At the r²SCAN+rVV10 level, the reaction Hf-O + H2O → Hf-OH + H-O of one molecule with one Hf-O bond in amorphous phase of HfAl₂O₅ (at one 2.07 Å bond picked for a low transition state, with the attacked Hf bonded to 7 O, and the leaving O to 2 Al and 1 Hf at angles of 103° and 104° to the bond, in the product) (remark: a learned potential made the glass; other bonds change too; the attacked bond doesn't fully break) shows a separation between the Hf under attack and the departing O of 2.10 angstrom, a Hf(attacked)–O(molecule) distance of 1.97 angstrom, an O(molecule)–H(transferred) distance of 2.86 angstrom and a r(leaving O···transferred H) of 0.99 angstrom.